First-principles data

- tetragonal CdZn<sub>2</sub>BeTe<sub>4</sub> (space group P-42m, tetragonal): r2SCAN+rVV10 binding energy of a hydrogen-like acceptor 48.8 meV, orbital radius of a hydrogen-like acceptor 14.4 Å, binding energy of a hydrogen-like donor 24.9 meV, orbital radius of a hydrogen-like donor 28.7 Å, static permittivity that screens a point charge 10.1
- YInS2 (space group R-3m): r2SCAN+rVV10 binding energy of a hydrogen-like acceptor 4.9 meV, orbital radius of a hydrogen-like acceptor 41.2 Å, binding energy of a hydrogen-like donor 20.4 meV, orbital radius of a hydrogen-like donor 10.2 Å, static permittivity that screens a point charge 35.5